At the WC level, Te replacing As (next to 1 Al and 3 Ga) in ordered Ga0.5Al0.5As0.25Sb0.75 in Pm (substitution level 1/4) (remark: doubtful: it includes the strain energy of another functional's geometry) shows a ΔE_sub of 0.55 eV.
According to r2SCAN, Se replacing At in Fr2LiYAt6 in Fm-3m (substitution level 1/24) (remark: doubtful) has a ΔE_sub of 1.76 eV.
At the PET-OMAD-S (machine-learned potential) level, Se replacing P in La8P3NS3 in R-3m (substitution level 1/6) shows a ΔE_sub of -0.83 eV.
At the rVV10 level, Sc replacing W in ordered W0.5Mo0.5SSe in Pmn21 (substitution level 1/4) (remark: doubtful: the cell isn't fully relaxed) shows a ΔE_sub of -0.36 eV.
According to PET-OMat-S (machine-learned potential), Fe replacing Ir in IrGe4 in P3121 (substitution level 1/6) has a ΔE_sub of 0.91 eV.
At the r2SCAN+rVV10+SOC level, Pb replacing Zn in stannite CZGS (substitution level 1/4) (remark: doubtful: it includes the strain energy of another functional's geometry) shows a ΔE_sub of 2.22 eV.
According to PBEsol, Mn replacing Zn in chalcopyrite zinc tin arsenide (substitution level 1/8) has a ΔE_sub of 1.01 eV.
According to r2SCAN+rVV10, vanadium replacing Ta (site 2 of 2) in anosovite-type tantalum(V) nitride (substitution level 1/18) has a ΔE_sub of 1.62 eV.
According to MACE-MPA-0 (machine-learned potential), Os replacing Ru in V2Ru in I4/mmm (substitution level 1/9) has a ΔE_sub of -0.15 eV.
At the optB88-vdW level, Hf replacing Ta (site 1 of 2) in ordered TaW0.5Mo0.5C2 in P3m1 (substitution level 1/8) (remark: doubtful: it includes the strain energy of another functional's geometry) shows a ΔE_sub of 0.38 eV.
At the MACE-MPA-0 (machine-learned potential) level, Zn replacing Ni in CaNi4Ga8 in C2/m (substitution level 1/8) shows a ΔE_sub of 1.10 eV.
According to optPBE-vdW, Al replacing Si (site 1 of 4) in Si2CGe in Pmc21 (substitution level 1/16) (remark: doubtful: it includes the strain energy of another functional's geometry) has a ΔE_sub of -0.88 eV.
At the AM05 level, Pb substituting for In in AuCu4In in F-43m (1 in 4) (remark: doubtful: it includes the strain energy of another functional's geometry) shows a ΔE_sub of 0.71 eV.
According to HSE06, Ta replacing Hf in HfRu3C in Pm-3m (substitution level 1/8) (remark: doubtful: it includes the strain energy of another functional's geometry) has a ΔE_sub of 1.24 eV.
At the r2SCAN+rVV10+SOC level, I replacing Br in Fr2ScTlBr6 in Fm-3m (substitution level 1/24) shows a ΔE_sub of 0.65 eV.
At the PBEsol level, Se replacing P in YPt3P in Pm (substitution level 1/6) shows a ΔE_sub of 1.88 eV.